Simulation summary

ωB97X-D3(BJ) predicts that gaseous Ti(SiMe3)(OMe)3⁻ (doublet, anion of: trimethoxo(trimethylsilyl)titanium) has a Ti-Si distance of 2.617 Å, a shortest Ti-O distance (center to ligand) of 1.885 Å, a longest Ti-O distance (center to ligand) of 1.917 Å, a smallest O-Ti-O angle of 108 degrees, a largest O-Ti-O angle of 123 degrees and a smallest O-Ti-Si angle of 104 degrees.